r2SCAN run on cubic Ti₃CoB (Pm-3m, No. 221) finished: maximum local moment m_max = 2.05 Bohr magnetons, saturation magnetisation μ_0M_s = 0.29 T, Fermi-level spin polarization magnitude = 7 %, min(E_non-FM) − EFM = 47 meV per magnetic atom
PBEsol run on hexagonal Cr₂CAs (P6₃/mmc, No. 194) (remark: the magnetic order is undecided) finished: maximum local moment m_max = 0.45 Bohr magnetons, saturation magnetisation μ_0M_s = 0.27 T, Fermi-level spin polarization magnitude = 28 %, min(E_non-FM) − EFM = 1 meV per magnetic atom